Computed values

When wurtzite AlN (P63mc) is calculated with hybrid DFT (HSE06), the calculated least direct gap is 5.63 eV. Experimentally, it has a band gap of 6.2 eV (2H, direct).